Calculated properties

PBEsol on HSE06 geometries predicts that the O-Li pair (O_N–Li_Al) in wurtzite aluminium nitride [P6_3mc, no. 186] (charge +1, spin 1, about Cs symmetry, nucleus: N with 3 Al at 1.86 Å and 1 Li at 1.98 Å, 3.28 Å from the atom with the most spin) has an isotropic ¹⁴N hfcc of 4.23 MHz, a ¹⁴N dipolar HFCC A_dip (A∥ = A_iso + 2A_dip) of 4.50 MHz, a ¹⁴N nuclear quadrupole coupling constant of 1.23 MHz and an integrated spin magnetization in the atom's Voronoi volume of 0.219 electrons.
HSE06 ΔSCF gives a Ge atom (bonded to 2 Si at 2.36 to 2.38 Å and 2 Ge at 2.42 to 2.43 Å; 3.3 Å from the defect's centre; 7.6 Å into the Si0.5Ge0.5 from the other interface) at interstitial H (charge +1; 8.3 Å into the Si0.5Ge0.5 from the interface) in a stack of SiO2 on Si0.5Ge0.5(001) pseudomorphic to Si (remark: atoms' shifts narrowly missed their lab check; one small model of the interface; the alloy is an ordered stand-in) a Ge 2p core-level shift relative to the mean binding energy inside defect-free Si0.5Ge0.5 of 0.42 eV.